Calculated properties

At the DFT-r2SCAN level, the (11-21) surface of LaNiZn [P-62m] (ending in Zn over Ni and, on the other side, ending in 2 Ni over 2 La) shows a mean surface energy of 1.02 J/m² and a mean tensile surface stress averaged over directions of 1.0 N/m. At the r2SCAN+U level, a random alloy of LuV0.75Rh0.25O3 [Pnma] shows a mean nearest neighbour distances (V–O) of 2.01 Å and a mean nearest neighbour distances (Rh–O) of 2.05 Å.